clean, fully strained Si0.75Ge0.25(001)-2×1, lattice-matched in plane to Si (strain −1.0%), reaction Ga (adatom) + Si (top layer) → Ga (top layer) + Si (adatom) (an adatom's exchange into the top layer), periodic surface cell, 2.36 nm²
functional: RPBE//r2SCAN+rVV10
remark: not checked against measurements; a bare dimer is flat rather than buckled in some state; one random arrangement of the alloy
energy of the products relative to the reactants: 0.69 eV

elementary step AlClF* + * → AlF* + Cl* on Ni2Al3(10-11) with Al termination
functional: optB88-vdW//rev-vdW-DF2
remark: this method puts whole depositions too far uphill
energy change of the surface reaction, each species adsorbed on its own: -0.38 eV

amorphous HfSiO4, reaction Si-O + H2S → Si-SH + H-O of one molecule with one Si-O bond, mean over 3 typical bonds
functional: r2SCAN+rVV10
remark: this method missed its lab check on reaction energies; a learned potential made the glass; the search is unsure in glasses with a metal
ΔEr with respect to the isolated gas molecule and the empty glass host (exothermic if < 0): 1.32 eV

reaction SiH3OC(CH3)(CHC(CH3)(O))* → SiH2OC(CH3)(CHC(CH3)(O))* + H* at the Ni/Si-terminated NiSi(010) surface, with lattice constants b < a < c
functional: rev-vdW-DF2
remark: not checked against measurements; a lower, chelated state may have been missed
energy change of the surface reaction, each species adsorbed on its own: -0.67 eV

elementary step HI* + O* → OH* + I* on Mo5Si3(110) with Si termination
functional: rev-vdW-DF2
remark: not checked against measurements
energy change of the surface reaction, each species adsorbed on its own: -1.28 eV

RuAl(110) with 1.0 Cl per nm² on the terrace, etch step *Ru + *Cl → RuCl(g) (the Ru is an adatom, and takes Cl from the terrace), 1.00 nm^2 surface supercell
functional: r2SCAN+rVV10
remark: not checked against measurements; its electronic state is in doubt; r2SCAN+rVV10's magnetism here may be an artefact
reaction energy to the adsorbed products, before desorption: -0.17 eV

AlH–acetylacetonate bond scission, AlH(acac)* → AlH* + acac*, on the aluminum-terminated NiAl(100) surface, acac: acetylacetonate
functional: optB88-vdW//rev-vdW-DF2
remark: this method puts whole depositions too far uphill
energy change of the surface reaction, each species adsorbed on its own: -0.17 eV

decomposition of adsorbed CHC(O)CCO to adsorbed CHC(C)O and adsorbed CO on the Ir(100) surface
functional: r2SCAN+rVV10//rev-vdW-DF2
remark: not checked against measurements
energy change of the surface reaction, each species adsorbed on its own: -0.94 eV

dissociation of adsorbed SiH3N(CH3)2 into adsorbed N(CH3)2 and SiH3 on the Ru/Si-terminated (110) surface of CsCl-structured RuSi bearing 14.4 Si atoms per nm², cell cross-section 0.97 nm^2
functional: RPBE//rev-vdW-DF2
remark: not checked against measurements; the surface itself rearranges
energy change of the surface reaction, each species adsorbed on its own: -0.80 eV

H-terminated Ge(111) (one H per surface Ge atom), etch step (*Ge)GeH2F → *GeH + GeHF(g) (GeHF leaving), supercell cross-section 1.25 nm²
functional: HSE06-D3(BJ)//r2SCAN+rVV10
remark: r2SCAN+rVV10 missed its lab check on desorption
energy of reaction to form the isolated products: 1.84 eV

amorphous SiO2 of ordinary density, built by bond switching, reaction Si-O + HCl → Si-Cl + H-O of one molecule with one Si-O bond, at one 1.61 Å bond picked as typical, with the attacked Si bonded to 4 O, and the leaving O to 2 Si at an angle of 146° to the bond
functional: PBE0-D3(BJ) on r2SCAN+rVV10 geometries
remark: the same calculation in r2SCAN+rVV10 missed its lab check on reaction energies; the glass is a bond-switching model; the attacked bond doesn't fully break
ΔEr with respect to the isolated gas molecule and the empty glass host (exothermic if < 0): 1.15 eV

borophosphosilicate glass (BPSG) with 3 B and 2 P atoms per 14 Si atoms (Si28B6P4O75 cell), reaction B-O + CH3OH → B-OCH3 + H-O of one molecule with one B-O bond, at a representative 1.36 Å B–O bond, attacked B coordinated by 3 O, leaving O by 1 B and 1 Si, B–O–Si angle 124°
functional: PBE0-D3(BJ) on r2SCAN+rVV10 geometries
remark: the same calculation in r2SCAN+rVV10 missed its lab check on reaction energies; the glass is a bond-switching model
ΔEr with respect to the isolated gas molecule and the empty glass host (exothermic if < 0): 0.11 eV

CH3OH* → CH3O* + H* on Ru(0001) with 1.3 1,5-cyclooctadiene molecules per nm² preadsorbed, 1.59 nm² cell, cod: 1,5-cyclooctadiene
functional: r2SCAN+rVV10//rev-vdW-DF2
remark: not checked against measurements
energy change of the surface reaction, each species adsorbed on its own: -0.79 eV

elementary step SiH2I2* → SiH2I* + I* on CoSi2(111) (Si termination) with PF3 pre-adsorbed at 1.8 per nm², cell cross-section 1.12 nm^2
functional: optB88-vdW//rev-vdW-DF2
remark: not checked against measurements
energy change of the surface reaction, each species adsorbed on its own: -0.89 eV

I-transfer step from adsorbed CH3I to the Pt(111) surface, CH3I* → CH3* + I*
functional: r2SCAN+rVV10//rev-vdW-DF2
remark: not checked against measurements
energy change of the surface reaction, each species adsorbed on its own: -1.53 eV

NH3_ads + O_ads → NH2_ads + OH_ads on mixed Si/Ti-terminated C54-TiSi2(131) (a < b < c)
functional: RPBE//rev-vdW-DF2
remark: not checked against measurements
energy change of the surface reaction, each species adsorbed on its own: 0.70 eV